Simulation summary

With r²SCAN+rVV10 + harmonic transition-state theory on rescaled r²SCAN geometries and vibrations, we obtain for interstitial Br (Br(i)) diffusion in TiAlN2 [I41/amd, #141] (Br on the N site with that N atom displaced, fastest direction, in the (001) plane, 1 bar Br2, dilute limit, no compound formation) (remark: not checked against measurements; the small cell strains the interstitial, raising its energy; the small cell strains the saddle, raising its energy; one saddle of the network is mostly a move of host atoms, with an assumed prefactor; a lower path may have been missed) a log10 permeability in atoms/(m·s) at 100 °C of -173.6, a log10 permeability in atoms/(m·s) at 400 °C of -88.9 and a log10 permeability in atoms/(m·s) at 800 °C of -49.6.